First-principles data

Task: estimate the optB86b-vdW result for a neutral W-on-Cu antisite (14-fold site) in WRuCu2Al6 in Amm2 (30-atom cell, from the pure elements) (remark: doubtful: it includes the strain energy of another functional's geometry).
Answer: defect formation enthalpy ΔHf 0.35 eV

Q: What does HSE06 give for a (100)-oriented surface of In4SbSe3 in I4/mmm, No. 139 (11.8 Å thick film) (remark: doubtful: it includes the strain energy of another functional's geometry)?
A: The specific surface energy is 0.23 J m⁻².